Calculated properties

r2SCAN meta-GGA run on VRhPdAu (P4mm) finished: mean V Bader volume = 9.6 Å3, mean Rh Bader volume = 16.1 Å3, mean Pd Bader volume = 16.6 Å3, mean Au Bader volume = 17.7 Å3
r2SCAN+rVV10 run on Ba₃AgBi₆Se₁₃ (P2₁/m) finished: mean Ag Bader volume = 19.7 Å3, mean Ba Bader volume = 27.1 Å3, mean Bi Bader volume = 24.2 Å3, mean Se Bader volume = 32.7 Å3
r2SCAN meta-GGA run on BaRhZn (P6̄m2) finished: mean Ba Bader volume = 27.4 Å3, mean Rh Bader volume = 28.5 Å3, mean Zn Bader volume = 20.2 Å3
r2SCAN+U run on Cs₂TlVOF₅ (I4mm) finished: mean Cs Bader volume = 34.3 Å3, mean Tl Bader volume = 26.6 Å3, mean V Bader volume = 6.9 Å3, mean O Bader volume = 16.3 Å3, mean F Bader volume = 15.0 Å3